Computed values

InPbAgS3 (Cm)
functional: PET-OMat-S (machine-learned potential)
compression modulus: 38 GPa

CdGaAsSe (R3m)
functional: MACE-MPA-0 (machine-learned potential)
compression modulus: 49 GPa